First-principles data

Compound	Symmetry	Case	Theory	Remark	Result
Sc2Al	No. 194	chemical (antisite) disorder, degree of long-range order η = 0.76, 1 for perfect order, 0 for a random alloy	DFT-PBEsol	-	d_min(Al–Al) 2.60 angstrom; smallest separation between any aluminum atom and its nearest scandium neighbour 2.74 angstrom; d_min(Sc–Sc) 2.80 angstrom
CoAl	No. 221	randomly distributed Al vacancies, 6.1 per 100 lattice sites, i.e. 12% of the Al sublattice, ferromagnetic initialization	DFT-PBEsol	not fully relaxed	d_min(Al–Al) 2.68 angstrom; smallest separation between any aluminum atom and its nearest cobalt neighbour 2.32 angstrom; d_min(Co–Co) 2.17 angstrom